{"formula": "Fr3P2Cl9", "sg": "P-3m1", "xc": "r2SCAN+rVV10", "me* (∥ ab) [mₑ]": 0.69, "c-axis electron effective mass [mₑ]": 0.61}
{"formula": "tetragonal Ta₄Ru₅Sn", "sg": "P4/mmm", "xc": "r2SCAN", "average interband ε₂ between 800 and 2500 nm": 31}